* trigonal In2Ga2Se3Te (P3m1), In_Ga^× (next to 1 In and 3 Se), 32-atom cell: PBE+D3(BJ) mean outward shift of the defect site's first shell of neighbours 0.125 Å, largest shift of a host atom 0.161 Å
* orthorhombic Sc3InAlN5 (scandium indium aluminum nitride) (Imm2): r2SCAN meta-GGA mean electron mass 0.37 electron masses